Compound, Functional, Remark, Result
"single Rh adatom at an A-type step on Rh(111) with 50% Zn in the edge row, at every other site", GGA-PBEsol, the same calculation in r2SCAN+rVV10 missed its lab check on barriers; the added element's arrangement is assumed, "hopping barrier on the upper terrace 0.152 eV; hopping barrier along the step's foot 0.883 eV; barrier for descending the step by a hop, from its upper edge 1.070 eV; Ehrlich-Schwoebel barrier by a hop (descent saddle less terrace saddle) 0.870 eV; barrier for descending the step by exchange, from its upper edge 0.221 eV; Ehrlich-Schwoebel barrier by exchange (descent saddle less terrace saddle) 0.021 eV"
single Cu adatom at a densely packed step edge of Mo(110), r2SCAN+rVV10, this method missed its lab check on barriers; the slab's magnetism may be an artefact, "hopping barrier on the upper terrace 0.257 eV; hopping barrier along the step's foot 0.382 eV; barrier for descending the step by a hop, from its upper edge 0.562 eV; Ehrlich-Schwoebel barrier by a hop (descent saddle less terrace saddle) 0.415 eV; barrier for descending the step by exchange, from its upper edge 1.050 eV; Ehrlich-Schwoebel barrier by exchange (descent saddle less terrace saddle) 0.903 eV"
isolated Ru adatom at the A step of stepped Ir(111) (square microfacet), GGA-PBEsol, the same calculation in r2SCAN+rVV10 missed its lab check on barriers; functionals disagree on its spin, "hopping barrier on the upper terrace 0.392 eV; hopping barrier along the step's foot 1.216 eV; barrier for descending the step by a hop, from its upper edge 0.730 eV; Ehrlich-Schwoebel barrier by a hop (descent saddle less terrace saddle) 0.079 eV; barrier for descending the step by exchange, from its upper edge 0.614 eV; Ehrlich-Schwoebel barrier by exchange (descent saddle less terrace saddle) -0.037 eV"
single Ti adatom at a densely packed step edge of Cu(100), r2SCAN+rVV10, this method missed its lab check on barriers, "hopping barrier on the upper terrace 0.392 eV; hopping barrier along the step's foot 0.242 eV; barrier for descending the step by a hop, from its upper edge 0.920 eV; Ehrlich-Schwoebel barrier by a hop (descent saddle less terrace saddle) 0.680 eV; barrier for descending the step by exchange, from its upper edge 0.448 eV; Ehrlich-Schwoebel barrier by exchange (descent saddle less terrace saddle) 0.209 eV"
a single Ru adatom at an A step (with a square microfacet) of Co(0001), RPBE, the same calculation in r2SCAN+rVV10 missed its lab check on barriers, "hopping barrier on the upper terrace 0.092 eV; hopping barrier along the step's foot 0.347 eV; barrier for descending the step by a hop, from its upper edge 0.740 eV; Ehrlich-Schwoebel barrier by a hop (descent saddle less terrace saddle) 0.795 eV; barrier for descending the step by exchange, from its upper edge 0.149 eV; Ehrlich-Schwoebel barrier by exchange (descent saddle less terrace saddle) 0.204 eV"
single Ir adatom at a densely packed step edge of W(110), r2SCAN+rVV10, this method missed its lab check on barriers; the slab's magnetism may be an artefact, "hopping barrier on the upper terrace 1.004 eV; hopping barrier along the step's foot 0.747 eV; barrier for descending the step by a hop, from its upper edge 1.280 eV; Ehrlich-Schwoebel barrier by a hop (descent saddle less terrace saddle) 0.541 eV"
"a single Ru adatom at a B step (with a triangular microfacet), with Co in every third site of its edge, of Ru(0001)", RPBE, the same calculation in r2SCAN+rVV10 missed its lab check on barriers; functionals disagree on its spin; the added element's arrangement is assumed, "hopping barrier on the upper terrace 0.646 eV; hopping barrier along the step's foot 0.546 eV; barrier for descending the step by a hop, from its upper edge 0.593 eV; Ehrlich-Schwoebel barrier by a hop (descent saddle less terrace saddle) 0.145 eV; barrier for descending the step by exchange, from its upper edge 0.333 eV; Ehrlich-Schwoebel barrier by exchange (descent saddle less terrace saddle) -0.115 eV"